DFT results

1. hexagonal ScMg<sub>2</sub>Se<sub>3</sub>F (P-6m2): HSE06 calculated band-gap energy 2.57 eV
2. LaYLu2O6 (Pm), +2% uniaxial strain along [100], other dimensions held: HSE06@PBE calculated band-gap energy 5.30 eV